First-principles data

Task: estimate the rev-vdW-DF2 result for adsorbed BCl2 on Ru(0001) (remark: some starts fell apart, so it may be short-lived).
Answer: shortest bond from adsorbate Cl to surface Ru 2.49 Å, shortest bond from adsorbate B to surface Ru 2.08 Å and Cl-B bond length within the adsorbate 1.89 Å